Simulation summary

| Crystal | Symmetry | Theory | Remark | BeTe–MgTe mixing energy (F-43m endmembers as reference) [meV/atom] |
|---|---|---|---|---|
| Mg3BeTe4 | P-43m | HSE06 | doubtful: it includes the strain energy of another functional's geometry | 41.18 |